Calculated properties

Task: estimate the PBEsol ΔSCF on r2SCAN geometries result for the complex formed by lutetium replacing hafnium and interstitial lithium in monoclinic hafnium oxide (No. 14) (charge 0, atom: Lu with 7 O at 2.20 to 2.31 Å and 1 Li at 2.59 Å, part of the defect) (remark: such values missed their lab check, which had only other elements).
Answer: Lu 4d core-level shift with respect to Lu_Hf in the -1 charge state 0.29 eV